GGA-PBEsol gives H diffusion along the Σ5 (310)[001] symmetric tilt grain boundary in bcc Mo (remark: the same calculation in r2SCAN missed its lab check) an energy of substitutional H relative to the lowest-energy H configuration there of 1.88 eV and a relative stability of the H interstitial (energy above the lowest-energy H state there) of 0.00 eV. RPBE predicts that H diffusion along the coincidence interface of Cu(111) with N-terminated WC-type TaN(0001) (matched at 4:3 surface cells, rotated by 30°, TaN strained by -0.6% and -0.6%) (remark: the same calculation in r2SCAN missed its lab check; an idealized interface) has an energy of substitutional H relative to the lowest-energy H configuration there of 0.00 eV and a relative stability of the H interstitial (energy above the lowest-energy H state there) of 0.55 eV. r²SCAN gives H diffusion along the symmetric tilt grain boundary of hcp Ru with boundary plane (101̄2) and tilt axis [12̄10] (remark: this method missed its lab check) an energy of substitutional H relative to the lowest-energy H configuration there of 1.22 eV and a relative stability of the H interstitial (energy above the lowest-energy H state there) of 0.00 eV. RPBE gives H diffusion in bulk hcp Ti (remark: the same calculation in r2SCAN missed its lab check) an energy of substitutional H relative to the lowest-energy H configuration there of 1.81 eV and a relative stability of the H interstitial (energy above the lowest-energy H state there) of 0.00 eV. RPBE gives H diffusion along the coincidence interface of Ru(0001) with Al-terminated α-Al2O3(0001) (matched at 3:1 surface cells, rotated by 30°, Al2O3 strained by -1.6% and -1.6%) (remark: the same calculation in r2SCAN missed its lab check; an idealized interface; the cell's two interfaces act on each other across the thin layer) an energy of substitutional H relative to the lowest-energy H configuration there of 0.92 eV. RPBE predicts that H diffusion along the coincidence interface of Ru(0001) with O-terminated α-quartz SiO2(0001) (matched at 13:4 surface cells, rotated by 13.9°, SiO2 strained by -0.9% and -0.9%) (remark: the same calculation in r2SCAN missed its lab check; an idealized interface) has an energy of substitutional H relative to the lowest-energy H configuration there of 1.16 eV. RPBE gives H interface diffusion at the Ir(111) ∥ α-Al₂O₃(0001) CSL interface (Al-terminated) (matched at 3:1 surface cells, rotated by 30°, Al2O3 strained by -1.1% and -1.1%) (remark: the same calculation in r2SCAN missed its lab check; an idealized interface; the cell's two interfaces act on each other across the thin layer) an energy of substitutional H relative to the lowest-energy H configuration there of 0.80 eV and a relative stability of the H interstitial (energy above the lowest-energy H state there) of 0.00 eV.